DFT results

Cu₂SiO₃(110) surface (Cmc2₁), film thickness 4.7 Å by LDA -> calculated band-gap energy 1.2 eV